GaP (P42/mnm), (100) surface, 13.3 Å film by LDA → E_vac − E_CBM 4.26 eV; vs measured: GaP (F-43m): electron affinity = 3.4 eV ((100) face, cleaned and annealed surface, UV photoemission)